First-principles data

MoPt, (100) film, about 9 Å thick ({0001} on the underlying hexagonal axes), with Ti for the outermost Mo by DFT-PBE → mean nearest-neighbour distance 2.710 Å, vertical distance between the top and bottom atoms 6.770 Å, nearest-neighbour distance from a substitution site to the rest of the slab 2.710 Å